Hf5FeS6 [#162]
functional: r2SCAN meta-GGA
remark: not the ground state; doubtful: the cell and its end members may not have kept one structure
mixing enthalpy with respect to P63/mmc HfS and P63/mmc FeS: -22.31 meV/atom